Computed values

ordered W0.75Mo0.25 in I4/mmm, No. 139 was studied in DFT (r2SCAN), where its density of states within about 0.2 eV of the Fermi level equals 0.442 states/eV per atom.
A nanosheet of Sn2HfSiO6 in R3, No. 146 (3-layer-thick film) was studied in r2SCAN+rVV10 (remark: doubtful), where its ionization potential equals 4.8 eV.
P substituting for Se (site 4 of 7) in Hf2Zr3Se7Te3 in P1 (1 in 14) was studied in GAM, where its density of states within about 0.4 eV of the Fermi level equals 0.177 states/eV per atom.
Within DFT (r2SCAN), a (11-20)-oriented CdGa2HfO6 surface in P-3m1, No. 164 (film 6.8 angstroms in thickness) is found to have an ionization potential of 5.9 eV.
A S_i (q = 0) center in Sb6S2Te7 in P-1, No. 2 (30-atom host supercell, chemical potentials taken from the elemental phases) was studied in SCAN+rVV10 (remark: doubtful: it includes the strain energy of another functional's geometry), where its formation energy equals 0.3 eV.
Within MS-B86bl, a neutral Ga vacancy in Ca5MgGa2 in Fmmm (32-atom cell) is found to have a density of states within about 0.4 eV of the Fermi level of 0.847 states/eV per atom.
Within HISS+SOC, a nanosheet of TiMo4S8Se2 (remark: doubtful) is found to have an electron affinity of 6.0 eV.
Within DFT (PBEsol), PdAl in P2_13, No. 198 (remark: doubtful) is found to have a density of states within about 0.4 eV of the Fermi level of 0.224 states/eV per atom.
A thin film exposing the (110) face of MnPt2Al (≈12 Å thick, Al → Zn substitution at the outermost Al sites) was studied in DFT (PBEsol), where its work function equals 4.8 eV.
Within DFT (r2SCAN), a V_Sr (q = 0) center in Sr2Ir3CuGa4 in P-4m2, No. 115 (30-atom simulation cell) is found to have a density of states within about 0.4 eV of the Fermi level of 0.421 states/eV per atom.
CrPtNi6 in Fmmm, No. 69 was studied in DFT (PBEsol), where its net magnetic moment equals 0.1 μB per atom.
Within DFT (r2SCAN), a S_O center (next to 2 Al and 1 Pt) in PtAlO4 in I4_1md, No. 109 (1 of 16 replaced) is found to have a lattice constant c of 6.044 Å, a mean distance from the doped site to its 3 nearest neighbours of 2.205 Å and a change in volume per atom of 4.751 %.
V2MoAu in P4/mmm, No. 123 was studied in HISS, where its computed band gap equals 0.0 eV.
Within DFT (PBEsol), a (110)-oriented MnFe4Ni5 surface in P4/m, No. 83 (film 11.7 angstroms in thickness) is found to have a density of states within about 0.2 eV of the Fermi level of 0.951 states/eV per atom, a spin polarisation near the Fermi level of -23.76 % and a largest spin moment on one atom of 3.094 μB.
Within DFT (PBEsol), a V_Zn (q = 0) center in CaCu2Zn3 in P6/mmm, No. 191 (36-atom host supercell, chemical potentials taken from the elemental phases) is found to have a formation energy of 1.3 eV.
A neutral O vacancy (site 1 of 8) in ZrTiGe2O8 in Cm (36-atom cell) was studied in optB86b-vdW, where its computed widest gap near the Fermi level equals 1.714 eV and its computed gap between filled and empty levels equals 1.714 eV.
A sheet of In2TeSe in Cm (1 layer) was studied in r2SCAN+D4, where its mean electron effective mass equals 0.38 electron masses.
a (010)-oriented In2GaP2Sb surface in Cm, No. 8 (film 6.3 angstroms in thickness) was studied in SCAN+rVV10, where its ionization potential equals 5.1 eV.
A La_Mo center in VMoO5 in P4/n, No. 85 (1 of 4 replaced) was studied in hybrid DFT (HSE06), where its density of states within about 0.4 eV of the Fermi level equals 0.087 states/eV per atom, its spin polarisation near the Fermi level equals 85.30 %, its net spin moment of the cell equals 1 μB and its largest spin moment on one atom equals 0.156 μB.
Within DFT (r2SCAN), RuCuAl3 in I4mm, No. 107 is found to have a volume of 14 Å³ per atom.
Y6RuSb2 in P-62m, No. 189 was studied in HSE12s, where its density of states within about 0.2 eV of the Fermi level equals 0.872 states/eV per atom.
A V_O (q = 0) center (next to 1 Hf and 2 Ti) in HfNbTi2O8 in C222, No. 21 (36-atom host supercell, chemical potentials taken from the elemental phases) was studied in DFT (r2SCAN), where its formation energy equals 6.1 eV.
Within DFT (r2SCAN), C substituting for Zn in stannite Cu2ZnGeS4 in I-42m (1 in 5) is found to have a substitution energy of 6.8 eV.
A Ge_Al center in AgCuAl2Te4 in I-42m, No. 121 (1 of 8 replaced) was studied in DFT (r2SCAN), where its lattice constant a equals 6.126 Å, its lattice constant c equals 12.45 Å, its mean distance from the doped site to its 4 nearest neighbours equals 2.767 Å and its change in volume per atom equals 0.796 %.